Computed values

rhombohedral UB6O12 (R-3, No. 148); r²SCAN; volume per atom: 15.2 A^3/atom
orthorhombic Ta7WSi16 (tantalum tungsten silicide) (F222, No. 22); r²SCAN; volume per atom: 14.3 A^3/atom
orthorhombic ordered Sn0.7Ge0.3O2 (Cmmm, No. 65); r²SCAN; volume per atom: 11.2 A^3/atom
Hg2(S2)(SO4) (P21/m); r2SCAN+rVV10; volume per atom: 15.9 A^3/atom